{"formula": "CaTe2", "sg": "Pa-3", "xc": "GLLB-SC", "theoretical bandgap energy [eV]": 3.1}
{"formula": "Zn3CdHg2S6", "sg": "P1", "xc": "GLLB-SC", "harmonic mean of the directional hole effective masses [m₀]": 0.373}
{"formula": "B19 MoIr", "sg": "Pmma", "case": "(001) surface, 14.4 Å film", "xc": "PBEsol", "E_vac − EF [eV]": 5.1}
{"formula": "WMoSi4", "sg": "C2/m", "case": "(110) facet, 5.9 Å thick layer", "xc": "PBEsol", "E_vac − EF [eV]": 5.0}